According to HSE06 hybrid DFT, C13H11Br2N2Sb in Cm ((001) biaxial strain, ε = +2%) has a computed direct band gap of 2.998 eV, an E_strain of 0.162 meV/atom and a mean in-plane normal stress in the tension-positive convention of 0.105 GPa.